According to r2SCAN, Ag6Ca5Y (Cmmm, #65) has an interband ε2 (0.5 eV) of 54, an interband ε2 (0.75 eV) of 16, an interband ε2 (1 eV) of 7.0, an interband ε2 (1.25 eV) of 4.3, an interband ε2 (1.5 eV) of 4.2 and an interband ε2 (2 eV) of 9.8.
According to r2SCAN, Nb6ZnIn (Cmmm) has an interband ε2 (3 eV) of 21 and an interband ε2 (5 eV) of 8.5.
At the r2SCAN level, Mg4Pd5Sn (P4/mmm) shows an interband ε2 (0.5 eV) of 71, an interband ε2 (0.75 eV) of 34, an interband ε2 (1 eV) of 19, an interband ε2 (1.25 eV) of 11, an interband ε2 (1.5 eV) of 7.5 and an interband ε2 (2 eV) of 6.6.
According to r2SCAN, Au5Si3Sr2 (Ibam, #72) has an interband ε2 (3 eV) of 6.9 and an interband ε2 (5 eV) of 5.7.
According to r2SCAN, NiP2Zr2 (P63/mmc, #194) has an interband ε2 (3 eV) of 14 and an interband ε2 (5 eV) of 9.2.
At the r2SCAN level, PtSrTi (P4/nmm, #129) shows an interband ε2 (3 eV) of 6.3 and an interband ε2 (5 eV) of 6.5.
At the r2SCAN level, CaIrRhSi2 (I-4m2, #119) shows an interband ε2 (0.5 eV) of 10, an interband ε2 (0.75 eV) of 17, an interband ε2 (1 eV) of 32, an interband ε2 (1.25 eV) of 19, an interband ε2 (1.5 eV) of 17 and an interband ε2 (2 eV) of 16.
At the r2SCAN level, AlCrRu2 (P4/mmm, #123) shows an interband ε2 (0.5 eV) of 52, an interband ε2 (0.75 eV) of 31, an interband ε2 (1 eV) of 24, an interband ε2 (1.25 eV) of 27, an interband ε2 (1.5 eV) of 29 and an interband ε2 (2 eV) of 44.